Simulation summary

Compound  Space group  Case  Theory  Bulk elastic modulus [GPa]  experiment
AgIr3Ni2  P3m1  -  PET-OMat-S (machine-learned potential)  225  -
GeSi2C3  P63mc  -  PET-OMat-S (machine-learned potential)  195  -
rock-salt PbTe  Fm-3m  -  r2SCAN+rVV10  45  bulk modulus = 38.9 GPa (NaCl-type, 298 K, X-ray diffraction)
zinc-blende InP  F-43m  -  GFN1-xTB (tight binding)  68  bulk modulus = 72.7 GPa
tetragonal Cu2CdZnO4  P4/mmm  -  SevenNet-l3i5 (machine-learned potential)  159  -
CaHfPd10  P6/mmm  -  PET-OMat-S (machine-learned potential)  134  -
cubic WS3  Pm-3m  -  PET-MAD-S 1.6 (machine-learned potential)  121  -
TlBr  Fm-3m  on the lattice of TlI  PET-OMat-S (machine-learned potential)  5  unstrained TlBr (CsCl structure, Pm-3m): bulk modulus = 21.3 GPa (300 K, isothermal, corrected from adiabatic value)
YTlGe  Cmcm  -  MACE-MPA-0 (machine-learned potential)  56  -
tetragonal La2Mn3AuSi4  P-4m2  -  PET-OMat-S (machine-learned potential)  97  -
orthorhombic ZnSiPSb  Pmm2  -  PET-OMat-S (machine-learned potential)  62  -
tetragonal ordered Sn0.125Si0.875  P-4m2  constrained to the GeSi7 lattice  DFT (PBE)  102  -
TiN  -  constrained to the InN lattice  WC  49  unstrained TiN (cubic, Fm-3m): bulk modulus = 325 GPa
orthorhombic GaAlNAs  Pmm2  -  DFT (PBE)  99  -
monoclinic ordered TiSi0.5Ge0.5  P2/m  -  PET-OMAD-S (machine-learned potential)  126  -
CSi5  Imm2  -  PET-OMat-S (machine-learned potential)  110  -
Pb2NiMoO6  Fm-3m  -  PET-OMat-S (machine-learned potential)  139  -
wurtzite BeTe  P63mc  -  SevenNet-0 (machine-learned potential)  56  BeTe (F-43m): bulk modulus = 66.8 GPa
Zr2CAl MAX phase  P63/mmc  -  DFT (PBEsol)  132  -
orthorhombic MgZnSi4O10  Amm2  constrained to the MgZnGe4O10 lattice  rigid-ion Morse (force field)  108  -
Sn3P4  P63/m  -  DFT (PBEsol)  41  -
rhombohedral Al2NP  R3m  -  PET-MAD-S 1.6 (machine-learned potential)  122  -
cubic RbF  F-43m  -  DFT (PBE)  18  RbF (Fm-3m): bulk modulus = 27.3 GPa (298 K)
cubic perovskite PbTiO3  -  starting symmetry: Pmmm  DFT (PBE)  172  PbTiO3 (P4mm): bulk modulus = 81.56 GPa
marcasite-type RuSb2  -  -  PET-MAD-S 1.6 (machine-learned potential)  117  -
FePdB2  I-4m2  -  PET-OMat-S (machine-learned potential)  218  -
tetragonal CuZn2AlSe4  I-42m  -  DFT-LDA  74  -
trigonal HfMoSi2C4  P3m1  -  PET-OMat-S (machine-learned potential)  182  -
Mg3PAs  Pmm2  -  PBE+D3  53  -
rhombohedral InGaAl2O6  R3  -  DFT (PBEsol)  206  -
CrTaN2  R-3m  -  PET-OMat-S (machine-learned potential)  281  -
trigonal Cd2Zn2Se2TeS  P3  -  Stillinger-Weber (force field)  64  -